Relaxed structures from a DFT study of these cases:
- interstitial N in Al3Y (P63/mmc)
- interstitial N next to a vacancy of Y in Al3Y (P63/mmc)
- interstitial N next to a vacancy of Al in Al3Y (P63/mmc)

They can include metastable forms and reference structures, such as a clean host or a free molecule. Learned potentials proposed many of the starting structures, and made any amorphous part.

A periodic cell (Al216NY72), relaxed in r2SCAN:
289
Lattice="0 0 18.274 18.8951 0 0 -9.4475 16.3636 0" pbc="T T T"
Al 1.451 0.838 1.142
Al 4.848 0.838 1.142
Al 7.654 0.824 1.142
Al 11.221 0.799 1.142
Al 13.973 0.799 1.142
Al 17.54 0.824 1.142
N 3.149 1.818 1.142
Y 12.597 3.639 1.142
Y -0.081 3.683 1.142
Y 6.379 3.683 1.142
Al 3.149 3.78 1.142
Al 9.466 3.882 1.142
Al 15.728 3.882 1.142
Al 1.757 6.216 1.142
Al 4.541 6.216 1.142
Al -1.796 6.257 1.142
Al 8.095 6.257 1.142
Al 10.834 6.255 1.142
Al 14.36 6.255 1.142
Y -3.152 9.09 1.142
Y 3.149 9.075 1.142
Y 9.45 9.09 1.142
Al -0.004 9.318 1.142
Al 6.302 9.318 1.142
Al 12.597 9.309 1.142
Al -4.927 11.68 1.142
Al -1.38 11.701 1.142
Al 1.365 11.697 1.142
Al 4.933 11.697 1.142
Al 7.678 11.701 1.142
Al 11.225 11.68 1.142
Y -6.298 14.452 1.142
Y -0.014 14.553 1.142
Y 6.312 14.553 1.142
Al -3.185 14.778 1.142
Al 3.149 14.787 1.142
Al 9.484 14.778 1.142
Al 0.01 1.596 3.425
Al 6.289 1.596 3.425
Al 12.597 1.588 3.426
Y 9.44 1.824 3.425
Y 15.753 1.824 3.425
Al 1.772 4.648 3.425
Al 4.527 4.648 3.425
Al -1.798 4.675 3.436
Al 8.097 4.675 3.436
Al 10.828 4.667 3.43
Al 14.365 4.667 3.43
Al -3.157 7.044 3.43
Al 3.149 7.017 3.424
Al 9.456 7.044 3.43
Y -0.001 7.264 3.425
Y 6.299 7.264 3.425
Y 12.597 7.273 3.435
Al -4.926 10.107 3.43
Al -1.376 10.115 3.426
Al 1.367 10.117 3.424
Al 4.931 10.117 3.424
Al 7.674 10.115 3.426
Al 11.224 10.107 3.43
Al -6.298 12.469 3.436
Al -0.002 12.489 3.424
Al 6.301 12.489 3.424
Y -3.157 12.731 3.425
Y 3.149 12.727 3.421
Y 9.456 12.731 3.425
Al -8.06 15.574 3.425
Al -4.536 15.574 3.425
Al -1.796 15.583 3.424
Al 1.78 15.576 3.424
Al 4.519 15.576 3.424
Al 8.095 15.583 3.424
Y 3.149 1.818 3.491
Al 1.352 0.781 5.738
Al 4.946 0.781 5.738
Al 7.672 0.792 5.713
Al 11.225 0.793 5.707
Al 13.969 0.793 5.707
Al 17.521 0.792 5.713
Y -0.003 3.638 5.723
Y 6.302 3.638 5.723
Y 12.597 3.636 5.716
Al 3.149 3.893 5.738
Al 9.453 3.872 5.715
Al 15.74 3.872 5.715
Al 1.777 6.248 5.713
Al 4.522 6.248 5.713
Al 10.822 6.248 5.715
Al 14.371 6.248 5.715
Al -1.782 6.251 5.715
Al 8.08 6.251 5.715
Y -3.149 9.091 5.716
Y 3.149 9.087 5.7
Y 9.447 9.091 5.716
Al -0.001 9.325 5.707
Al 6.299 9.325 5.707
Al 12.597 9.322 5.715
Al -4.925 11.695 5.715
Al -1.372 11.701 5.707
Al 1.371 11.701 5.706
Al 4.927 11.701 5.706
Al 7.671 11.701 5.707
Al 11.223 11.695 5.715
Y -6.298 14.542 5.723
Y -0.003 14.547 5.7
Y 6.302 14.547 5.7
Al -3.148 14.778 5.713
Al 3.149 14.78 5.706
Al 9.446 14.778 5.713
Al -0.008 1.581 8.005
Al 6.306 1.581 8.005
Al 12.597 1.579 7.995
Y 3.149 1.818 8.011
Y 9.451 1.819 7.996
Y 15.742 1.819 7.996
Al -1.781 4.664 7.998
Al 1.776 4.671 8.005
Al 4.522 4.671 8.005
Al 8.079 4.664 7.998
Al 10.82 4.664 7.998
Al 14.374 4.664 7.998
Al -3.151 7.038 7.998
Al 3.149 7.046 7.994
Al 9.449 7.038 7.998
Y -0.003 7.275 7.996
Y 6.301 7.275 7.996
Y 12.597 7.273 7.999
Al -4.928 10.116 7.998
Al -1.368 10.119 7.995
Al 1.373 10.119 7.992
Al 4.925 10.119 7.992
Al 7.666 10.119 7.995
Al 11.226 10.116 7.998
Al -6.298 12.489 7.998
Al 0.002 12.493 7.992
Al 6.296 12.493 7.992
Y -3.148 12.723 7.996
Y 3.149 12.727 7.991
Y 9.447 12.723 7.996
Al -8.082 15.567 8.005
Al -4.514 15.567 8.005
Al -1.771 15.568 7.994
Al 1.778 15.569 7.992
Al 4.52 15.569 7.992
Al 8.07 15.568 7.994
Al 1.364 0.787 10.279
Al 4.935 0.787 10.279
Al 7.679 0.787 10.279
Al 11.227 0.787 10.279
Al 13.967 0.787 10.279
Al 17.515 0.787 10.279
Y 0.001 3.636 10.279
Y 6.298 3.636 10.279
Y 12.597 3.633 10.279
Al 3.149 3.88 10.279
Al 9.448 3.872 10.279
Al 15.745 3.872 10.279
Al -1.779 6.246 10.279
Al 8.077 6.246 10.279
Al 10.82 6.247 10.279
Al 14.373 6.247 10.279
Al 1.777 6.256 10.279
Al 4.521 6.256 10.279
Y -3.147 9.092 10.279
Y 3.149 9.099 10.279
Y 9.445 9.092 10.279
Al 0.004 9.329 10.279
Al 6.295 9.329 10.279
Al 12.597 9.324 10.279
Al -4.927 11.7 10.279
Al -1.367 11.702 10.279
Al 1.375 11.703 10.279
Al 4.923 11.703 10.279
Al 7.665 11.702 10.279
Al 11.226 11.7 10.279
Y -6.298 14.546 10.279
Y 0.007 14.541 10.279
Y 6.291 14.541 10.279
Al -3.141 14.775 10.279
Al 3.149 14.776 10.279
Al 9.439 14.775 10.279
Y 3.149 1.818 12.547
Al -0.008 1.581 12.554
Al 6.306 1.581 12.554
Al 12.597 1.579 12.563
Y 9.451 1.819 12.563
Y 15.742 1.819 12.563
Al -1.781 4.664 12.56
Al 1.776 4.671 12.554
Al 4.522 4.671 12.554
Al 8.079 4.664 12.56
Al 10.82 4.664 12.56
Al 14.374 4.664 12.56
Al -3.151 7.038 12.56
Al 3.149 7.046 12.564
Al 9.449 7.038 12.56
Y -0.003 7.275 12.563
Y 6.301 7.275 12.563
Y 12.597 7.273 12.56
Al -4.928 10.116 12.56
Al -1.368 10.119 12.563
Al 1.373 10.119 12.567
Al 4.925 10.119 12.567
Al 7.666 10.119 12.563
Al 11.226 10.116 12.56
Al -6.298 12.489 12.56
Al 0.002 12.493 12.567
Al 6.296 12.493 12.567
Y -3.148 12.723 12.563
Y 3.149 12.727 12.567
Y 9.447 12.723 12.563
Al -8.082 15.567 12.554
Al -4.514 15.567 12.554
Al -1.771 15.568 12.564
Al 1.778 15.569 12.567
Al 4.52 15.569 12.567
Al 8.07 15.568 12.564
Al 1.352 0.781 14.82
Al 4.946 0.781 14.82
Al 7.672 0.792 14.845
Al 17.521 0.792 14.845
Y -0.003 3.638 14.835
Y 6.302 3.638 14.835
Y 12.597 3.636 14.842
Al 3.149 3.893 14.82
Al 9.453 3.872 14.844
Al 15.74 3.872 14.844
Al 1.777 6.248 14.845
Al 4.522 6.248 14.845
Al 10.822 6.248 14.843
Al 14.371 6.248 14.843
Al -1.782 6.251 14.844
Al 8.08 6.251 14.844
Y -3.149 9.091 14.842
Y 9.447 9.091 14.842
Al 12.597 9.322 14.843
Al -4.925 11.695 14.844
Al 11.223 11.695 14.844
Y -6.298 14.542 14.835
Al -3.148 14.778 14.845
Al 9.446 14.778 14.845
Al 11.225 0.793 14.851
Al 13.969 0.793 14.851
Y 3.149 9.087 14.859
Al -0.001 9.325 14.851
Al 6.299 9.325 14.851
Al -1.372 11.701 14.851
Al 1.371 11.701 14.852
Al 4.927 11.701 14.852
Al 7.671 11.701 14.851
Y -0.003 14.547 14.859
Y 6.302 14.547 14.859
Al 3.149 14.78 14.852
Al 0.01 1.596 17.133
Al 6.289 1.596 17.133
Al 12.597 1.588 17.132
Y 3.149 1.818 17.067
Y 9.44 1.824 17.134
Y 15.753 1.824 17.134
Al 1.772 4.648 17.133
Al 4.527 4.648 17.133
Al -1.798 4.675 17.122
Al 8.097 4.675 17.122
Al 10.828 4.667 17.128
Al 14.365 4.667 17.128
Al -3.157 7.044 17.128
Al 3.149 7.017 17.134
Al 9.456 7.044 17.128
Y -0.001 7.264 17.134
Y 6.299 7.264 17.134
Y 12.597 7.273 17.123
Al -4.926 10.107 17.128
Al -1.376 10.115 17.132
Al 1.367 10.117 17.134
Al 4.931 10.117 17.134
Al 7.674 10.115 17.132
Al 11.224 10.107 17.128
Al -6.298 12.469 17.122
Al -0.002 12.489 17.134
Al 6.301 12.489 17.134
Y -3.157 12.731 17.134
Y 3.149 12.727 17.138
Y 9.456 12.731 17.134
Al -8.06 15.574 17.133
Al -4.536 15.574 17.133
Al -1.796 15.583 17.134
Al 1.78 15.576 17.134
Al 4.519 15.576 17.134
Al 8.095 15.583 17.134

A periodic cell (Al216NY71), relaxed in r2SCAN:
288
Lattice="0 0 18.274 18.8951 0 0 -9.4475 16.3636 0" pbc="T T T"
Al 7.684 0.785 1.148
Al 11.211 0.785 1.148
Y 6.271 3.633 1.148
Y 12.624 3.633 1.148
Al 9.448 3.86 1.144
Al 4.434 6.196 1.141
Al 8.076 6.238 1.144
Al 10.819 6.238 1.144
Al 14.461 6.196 1.141
Y -3.133 9.069 1.148
Y 3.133 9.069 1.148
Y 9.448 9.091 1.139
Al 6.291 9.33 1.144
Al 12.604 9.33 1.144
Al -4.917 11.706 1.144
Al -1.372 11.717 1.148
Al 1.372 11.717 1.148
Al 4.917 11.706 1.144
Al 7.662 11.705 1.144
Al 11.233 11.705 1.144
Y -6.309 14.571 1.148
Y 6.309 14.571 1.148
Al -3.136 14.771 1.148
Al 3.136 14.771 1.148
Al 9.448 14.88 1.141
Al 4.953 0.777 1.151
Al 13.942 0.777 1.151
Al 1.389 0.935 1.154
Al 17.506 0.935 1.154
Al 3.034 3.785 1.154
Al 15.861 3.785 1.154
Al -1.645 6.19 1.154
Al 1.645 6.19 1.154
Al 0 9.355 1.151
Y 0 14.545 1.152
Al 6.315 1.574 3.429
Al 12.58 1.574 3.429
Al 0 1.799 3.367
Y 9.448 1.815 3.434
Al -1.592 4.555 3.367
Al 1.592 4.555 3.367
Al 4.444 4.632 3.416
Al 14.451 4.632 3.416
Al 8.075 4.657 3.42
Al 10.82 4.657 3.42
Al -3.085 6.987 3.416
Al 3.085 6.987 3.416
Al 9.448 7.036 3.419
Y 6.262 7.252 3.404
Y 12.633 7.252 3.404
Al -4.922 10.119 3.42
Al -1.372 10.136 3.429
Al 1.372 10.136 3.429
Al 4.922 10.119 3.42
Al 7.668 10.118 3.419
Al 11.227 10.118 3.419
Al -6.294 12.497 3.42
Al 0 12.508 3.435
Al 6.294 12.497 3.42
Y -3.146 12.729 3.434
Y 3.146 12.729 3.434
Y 9.448 12.769 3.404
Al -4.504 15.562 3.429
Al -1.765 15.564 3.435
Al 1.765 15.564 3.435
Al 4.504 15.562 3.429
Al -8.088 15.653 3.416
Al 8.088 15.653 3.416
Y 3.191 1.794 3.471
Y 15.704 1.794 3.471
Y 0 7.321 3.471
Al 1.356 0.809 5.709
Al 4.945 0.781 5.721
Al 7.676 0.79 5.718
Al 11.219 0.79 5.718
Al 13.95 0.781 5.721
Al 17.539 0.809 5.709
Y 6.283 3.636 5.695
Y 12.612 3.636 5.695
Al 3.126 3.875 5.709
Al 9.448 3.871 5.708
Al 15.769 3.875 5.709
Al -1.77 6.224 5.709
Al 1.77 6.224 5.709
Al 4.502 6.235 5.7
Al 8.075 6.247 5.698
Al 10.82 6.247 5.698
Al 14.394 6.235 5.7
Y -3.141 9.078 5.695
Y 3.141 9.078 5.695
Y 9.448 9.091 5.704
Al 0 9.347 5.721
Al 6.298 9.324 5.698
Al 12.597 9.324 5.698
Al -4.927 11.701 5.708
Al -1.373 11.708 5.718
Al 1.373 11.708 5.718
Al 4.927 11.701 5.708
Al 7.671 11.701 5.698
Al 11.224 11.701 5.698
Y 0 14.545 5.727
Y -6.305 14.559 5.695
Y 6.305 14.559 5.695
Al -3.144 14.776 5.718
Al 3.144 14.776 5.718
Al 9.448 14.802 5.7
Y 0 3.636 5.807
Al 0 1.557 8.01
Al 6.297 1.588 7.995
Al 12.598 1.588 7.995
Y 3.145 1.821 7.988
Y 9.448 1.821 8.001
Y 15.751 1.821 7.988
Al -1.801 4.676 8.01
Al 1.801 4.676 8.01
Al 4.528 4.666 7.991
Al 8.073 4.666 7.988
Al 10.822 4.666 7.988
Al 14.367 4.666 7.991
Al -3.156 7.043 7.991
Al 3.156 7.043 7.991
Al 9.448 7.039 7.989
Y 0 7.267 7.988
Y 6.302 7.275 7.984
Y 12.593 7.275 7.984
Al -4.928 10.114 7.988
Al -1.375 10.114 7.995
Al 1.375 10.114 7.995
Al 4.928 10.114 7.988
Al 7.671 10.117 7.989
Al 11.224 10.117 7.989
Al -6.302 12.493 7.988
Al 0 12.49 7.998
Al 6.302 12.493 7.988
Y -3.151 12.726 8.001
Y 3.151 12.726 8.001
Y 9.448 12.723 7.984
Al -8.075 15.563 7.991
Al -4.525 15.57 7.995
Al -1.78 15.573 7.998
Al 1.78 15.573 7.998
Al 4.525 15.57 7.995
Al 8.075 15.563 7.991
Al 1.375 0.78 10.273
Al 4.923 0.794 10.277
Al 7.666 0.792 10.277
Al 11.229 0.792 10.277
Al 13.972 0.794 10.277
Al 17.52 0.78 10.273
Y 0 3.636 10.261
Y 6.303 3.638 10.281
Y 12.592 3.638 10.281
Al 3.162 3.873 10.273
Al 9.448 3.882 10.278
Al 15.733 3.873 10.273
Al -1.786 6.256 10.273
Al 1.786 6.256 10.273
Al 4.527 6.25 10.278
Al 8.076 6.251 10.279
Al 10.819 6.251 10.279
Al 14.368 6.25 10.278
Y -3.153 9.094 10.281
Y 3.153 9.094 10.281
Y 9.448 9.091 10.279
Al 0 9.321 10.277
Al 6.303 9.323 10.279
Al 12.592 9.323 10.279
Al -4.936 11.696 10.278
Al -1.369 11.697 10.277
Al 1.369 11.697 10.277
Al 4.936 11.696 10.278
Al 7.674 11.698 10.279
Al 11.221 11.698 10.279
Y -6.297 14.541 10.281
Y 0 14.545 10.274
Y 6.297 14.541 10.281
Al -3.151 14.784 10.277
Al 3.151 14.784 10.277
Al 9.448 14.772 10.278
Al 0 1.551 12.535
Al -1.806 4.679 12.535
Al 1.806 4.679 12.535
Al 6.303 1.585 12.561
Al 12.592 1.585 12.561
Y 3.15 1.818 12.562
Y 9.448 1.82 12.555
Y 15.745 1.818 12.562
Al 4.523 4.666 12.568
Al 8.075 4.664 12.572
Al 10.82 4.664 12.572
Al 14.372 4.666 12.568
Al -3.153 7.039 12.568
Al 3.153 7.039 12.568
Al 9.448 7.039 12.572
Y 0 7.274 12.562
Y 6.297 7.272 12.575
Y 12.598 7.272 12.575
Al -4.928 10.116 12.572
Al -1.375 10.121 12.561
Al 1.375 10.121 12.561
Al 4.928 10.116 12.572
Al 7.67 10.117 12.572
Al 11.225 10.117 12.572
Al -6.3 12.493 12.572
Al 0 12.496 12.557
Al 6.3 12.493 12.572
Y -3.151 12.726 12.555
Y 3.151 12.726 12.555
Y 9.448 12.729 12.575
Al -8.077 15.568 12.568
Al -4.519 15.567 12.561
Al -1.775 15.57 12.557
Al 1.775 15.57 12.557
Al 4.519 15.567 12.561
Al 8.077 15.568 12.568
Al 4.96 0.773 14.836
Al 7.684 0.787 14.842
Al 11.212 0.787 14.842
Al 13.935 0.773 14.836
Y 0 3.636 14.752
Al 0 9.363 14.836
Al -1.374 11.715 14.842
Al 1.374 11.715 14.842
Y 0 14.545 14.832
Al -3.138 14.771 14.842
Al 3.138 14.771 14.842
Al 1.364 0.811 14.861
Al 17.531 0.811 14.861
Y 6.284 3.632 14.86
Y 12.611 3.632 14.86
Al 3.129 3.868 14.861
Al 9.448 3.868 14.852
Al 15.767 3.868 14.861
Al -1.765 6.23 14.861
Al 1.765 6.23 14.861
Al 4.501 6.235 14.855
Al 8.074 6.245 14.859
Al 10.822 6.245 14.859
Al 14.394 6.235 14.855
Y -3.138 9.081 14.86
Y 3.138 9.081 14.86
Y 9.448 9.091 14.86
Al 6.296 9.324 14.859
Al 12.599 9.324 14.859
Al -4.924 11.702 14.852
Al 4.924 11.702 14.852
Al 7.67 11.704 14.859
Al 11.225 11.704 14.859
Y -6.302 14.56 14.86
Y 6.302 14.56 14.86
Al 9.448 14.803 14.855
N 0 3.636 17.045
Al 6.325 1.57 17.137
Al 12.57 1.57 17.137
Y 3.257 1.756 17.106
Y 9.448 1.813 17.132
Y 15.638 1.756 17.106
Al 4.454 4.611 17.147
Al 14.441 4.611 17.147
Al 8.07 4.652 17.139
Al 10.825 4.652 17.139
Al -3.072 7.006 17.147
Al 3.072 7.006 17.147
Al 9.448 7.028 17.138
Y 0 7.398 17.106
Al -4.915 10.117 17.139
Al -1.373 10.148 17.137
Al 1.373 10.148 17.137
Al 4.915 10.117 17.139
Al 7.661 10.122 17.138
Al 11.234 10.122 17.138
Al -6.292 12.503 17.139
Al 0 12.519 17.132
Al 6.292 12.503 17.139
Y -3.145 12.73 17.132
Y 3.145 12.73 17.132
Al -4.495 15.556 17.137
Al -1.755 15.559 17.132
Al 1.755 15.559 17.132
Al 4.495 15.556 17.137
Al -8.065 15.655 17.147
Al 8.065 15.655 17.147
Al 0 1.772 17.244
Al -1.615 4.569 17.244
Al 1.615 4.569 17.244
Y 6.259 7.25 17.153
Y 12.636 7.25 17.153
Y 9.448 12.772 17.153

A periodic cell (Al215NY72), relaxed in r2SCAN:
288
Lattice="0 0 18.274 18.8951 0 0 -9.4475 16.3636 0" pbc="T T T"
Y 6.245 14.478 1.026
Al 1.439 0.848 1.063
Al 4.925 0.791 1.141
Al 7.673 0.788 1.139
Al 11.218 0.783 1.138
Y 6.301 3.633 1.136
Al 3.15 3.867 1.141
Al 9.454 3.868 1.142
Al 4.533 6.25 1.136
Al 8.08 6.242 1.14
Al 10.824 6.247 1.139
Al -1.772 6.282 1.14
Al 1.785 6.251 1.139
Al 14.368 6.277 1.137
Y -3.151 9.113 1.124
Y 3.141 9.086 1.141
Y 9.449 9.092 1.144
Al -0.002 9.331 1.139
Al 6.297 9.306 1.138
Al 12.597 9.332 1.135
Al -4.931 11.72 1.141
Al -1.367 11.704 1.141
Al 1.372 11.702 1.137
Al 4.92 11.671 1.138
Al 7.664 11.687 1.139
Al 11.219 11.712 1.145
Y -0.004 14.541 1.137
Al -3.157 14.774 1.142
Al 3.139 14.77 1.144
Al 9.402 14.763 1.15
Al 13.958 0.769 1.154
Y 12.609 3.633 1.159
Y 0.008 3.669 1.167
Al 15.757 3.908 1.158
Y -6.339 14.571 1.217
Al 17.595 0.77 1.341
Al 0.685 0.04 3.426
N 17.761 0.757 3.426
Al 6.315 1.591 3.426
Al 12.595 1.55 3.426
Y 3.196 1.837 3.426
Y 9.453 1.814 3.426
Y 15.707 1.869 3.426
Al -1.788 4.724 3.426
Al 1.803 4.671 3.426
Al 4.536 4.668 3.426
Al 8.078 4.658 3.426
Al 10.817 4.668 3.426
Al 14.364 4.716 3.426
Al 3.16 7.043 3.426
Al 9.446 7.034 3.426
Al -3.15 7.084 3.426
Y 0.014 7.294 3.426
Y 6.306 7.264 3.426
Y 12.587 7.289 3.426
Al -4.92 10.121 3.426
Al -1.376 10.121 3.426
Al 1.365 10.12 3.426
Al 4.92 10.1 3.426
Al 7.659 10.117 3.426
Al 11.227 10.114 3.426
Al -6.299 12.471 3.426
Al 0 12.495 3.426
Al 6.286 12.501 3.426
Y -3.141 12.725 3.426
Y 3.147 12.711 3.426
Y 9.445 12.722 3.426
Al 7.721 15.291 3.426
Al 1.776 15.55 3.426
Al 4.576 15.527 3.426
Al -4.495 15.589 3.426
Al -1.77 15.567 3.426
Al 17.595 0.77 5.512
Y -6.339 14.571 5.635
Al 4.925 0.791 5.712
Al 7.673 0.788 5.714
Al 11.218 0.783 5.714
Al 13.958 0.769 5.699
Y 6.301 3.633 5.717
Y 12.609 3.633 5.694
Y 0.008 3.669 5.685
Al 3.15 3.867 5.711
Al 9.454 3.868 5.711
Al 15.757 3.908 5.695
Al 4.533 6.25 5.717
Al 8.08 6.242 5.713
Al 10.824 6.247 5.714
Al -1.772 6.282 5.713
Al 1.785 6.251 5.714
Al 14.368 6.277 5.716
Y -3.151 9.113 5.729
Y 3.141 9.086 5.712
Y 9.449 9.092 5.709
Al -0.002 9.331 5.714
Al 6.297 9.306 5.715
Al 12.597 9.332 5.718
Al -4.931 11.72 5.712
Al -1.367 11.704 5.712
Al 1.372 11.702 5.716
Al 4.92 11.671 5.715
Al 7.664 11.687 5.714
Al 11.219 11.712 5.708
Y -0.004 14.541 5.715
Al -3.157 14.774 5.711
Al 3.139 14.77 5.709
Al 9.402 14.763 5.703
Al 1.439 0.848 5.79
Y 6.245 14.478 5.827
Y 15.765 1.813 7.92
Al 0 1.594 7.968
Al 6.297 1.572 7.995
Al 12.596 1.595 7.99
Y 3.168 1.826 8.021
Y 9.446 1.816 7.998
Al -1.769 4.669 7.978
Al 1.776 4.664 7.987
Al 4.519 4.666 7.995
Al 8.085 4.659 7.996
Al 10.831 4.659 7.991
Al 14.378 4.662 7.985
Al -3.15 7.039 7.996
Al 3.156 7.04 7.998
Al 9.452 7.036 7.996
Y 0.006 7.28 8
Y 6.306 7.262 8.004
Y 12.596 7.282 8.004
Al -4.941 10.14 7.997
Al -1.367 10.123 8.002
Al 1.374 10.12 8.001
Al 4.919 10.089 8.003
Al 7.672 10.096 8
Al 11.22 10.134 7.993
Al 6.29 12.439 8.017
Al -6.307 12.529 7.978
Al 0.004 12.496 8.001
Y -3.145 12.725 7.998
Y 3.154 12.727 8.003
Y 9.432 12.732 7.991
Al -8.067 15.574 7.971
Al -4.543 15.557 7.981
Al -1.787 15.567 7.996
Al 1.768 15.577 8.001
Al 4.491 15.59 8.008
Al 8.094 15.587 7.976
Al 1.356 0.801 10.271
Al 4.932 0.786 10.283
Al 7.668 0.788 10.283
Al 11.233 0.799 10.278
Al 13.984 0.806 10.269
Al 17.513 0.803 10.266
Y 0.001 3.637 10.265
Y 6.298 3.633 10.274
Y 12.602 3.639 10.282
Al 3.147 3.877 10.285
Al 9.453 3.868 10.28
Al 15.75 3.858 10.261
Al -1.777 6.242 10.276
Al 1.779 6.244 10.28
Al 4.521 6.244 10.284
Al 8.082 6.24 10.283
Al 10.822 6.243 10.281
Al 14.379 6.24 10.279
Y -3.156 9.096 10.275
Y 3.144 9.085 10.289
Y 9.452 9.087 10.282
Al -0.002 9.329 10.282
Al 6.3 9.316 10.284
Al 12.592 9.341 10.283
Al -4.936 11.718 10.277
Al -1.37 11.703 10.282
Al 1.372 11.702 10.282
Al 4.925 11.69 10.287
Al 7.671 11.691 10.287
Al 11.219 11.715 10.276
Y -0.001 14.549 10.284
Y 6.3 14.542 10.252
Y -6.313 14.562 10.286
Al -3.156 14.778 10.277
Al 3.152 14.788 10.284
Al 9.436 14.797 10.267
Al -0.016 1.594 12.563
Al 6.298 1.588 12.563
Al 12.608 1.584 12.563
Y 3.142 1.815 12.563
Y 9.45 1.814 12.563
Y 15.749 1.823 12.563
Al -1.774 4.658 12.563
Al 1.773 4.658 12.563
Al 4.522 4.656 12.563
Al 8.078 4.655 12.563
Al 10.821 4.662 12.563
Al 14.384 4.66 12.563
Al -3.145 7.036 12.563
Al 3.149 7.03 12.563
Al 9.451 7.033 12.563
Y 0.001 7.271 12.563
Y 6.301 7.265 12.563
Y 12.6 7.278 12.563
Al -4.931 10.13 12.563
Al -1.378 10.119 12.563
Al 1.366 10.12 12.563
Al 4.931 10.113 12.563
Al 7.673 10.116 12.563
Al 11.22 10.128 12.563
Al -6.306 12.501 12.563
Al -0.002 12.494 12.563
Al 6.298 12.5 12.563
Y -3.152 12.73 12.563
Y 3.151 12.73 12.563
Y 9.441 12.743 12.563
Al -8.106 15.591 12.563
Al -4.52 15.574 12.563
Al -1.782 15.571 12.563
Al 1.789 15.578 12.563
Al 4.539 15.573 12.563
Al 8.055 15.582 12.563
Al 4.932 0.786 14.844
Al 7.668 0.788 14.844
Al 11.233 0.799 14.848
Y 12.602 3.639 14.845
Al 3.147 3.877 14.842
Al 9.453 3.868 14.846
Al 1.779 6.244 14.847
Al 4.521 6.244 14.843
Al 8.082 6.24 14.843
Al 10.822 6.243 14.846
Al 14.379 6.24 14.848
Y 3.144 9.085 14.838
Y 9.452 9.087 14.845
Al -0.002 9.329 14.845
Al 6.3 9.316 14.843
Al 12.592 9.341 14.844
Al -1.37 11.703 14.845
Al 1.372 11.702 14.845
Al 4.925 11.69 14.84
Al 7.671 11.691 14.84
Y -0.001 14.549 14.843
Y -6.313 14.562 14.84
Al -3.156 14.778 14.85
Al 3.152 14.788 14.843
Al 1.356 0.801 14.856
Al 13.984 0.806 14.858
Al 17.513 0.803 14.861
Y 0.001 3.637 14.862
Y 6.298 3.633 14.853
Al 15.75 3.858 14.866
Al -1.777 6.242 14.851
Y -3.156 9.096 14.852
Al -4.936 11.718 14.85
Al 11.219 11.715 14.851
Y 6.3 14.542 14.875
Al 9.436 14.797 14.86
Al 6.297 1.572 17.132
Al 12.596 1.595 17.137
Y 3.168 1.826 17.106
Y 9.446 1.816 17.129
Al -1.769 4.669 17.149
Al 1.776 4.664 17.14
Al 4.519 4.666 17.131
Al 8.085 4.659 17.131
Al 10.831 4.659 17.136
Al 14.378 4.662 17.142
Al -3.15 7.039 17.131
Al 3.156 7.04 17.129
Al 9.452 7.036 17.131
Y 0.006 7.28 17.127
Y 6.306 7.262 17.122
Y 12.596 7.282 17.123
Al -4.941 10.14 17.13
Al -1.367 10.123 17.125
Al 1.374 10.12 17.126
Al 4.919 10.089 17.123
Al 7.672 10.096 17.127
Al 11.22 10.134 17.134
Al 6.29 12.439 17.11
Al -6.307 12.529 17.149
Al 0.004 12.496 17.126
Y -3.145 12.725 17.129
Y 3.154 12.727 17.124
Y 9.432 12.732 17.135
Al -4.543 15.557 17.146
Al -1.787 15.567 17.131
Al 1.768 15.577 17.126
Al 4.491 15.59 17.119
Al 0 1.594 17.159
Y 15.765 1.813 17.207
Al -8.067 15.574 17.155
Al 8.094 15.587 17.151
